Simulation summary

Formula & Space group & Method & Calculated smallest valence-to-conduction band separation at the same k-point [eV] & Calculated E_g (with SOC) [eV] \\
\hline
Na2PtH2F8 & C2/m, No. 12 & DFT (r2SCAN) & 3.05 & 2.87 \\